DFT results

DFT-PBEsol gives HfTaWSn [Pm] an average volume per atom of 18.9 Å³ per atom.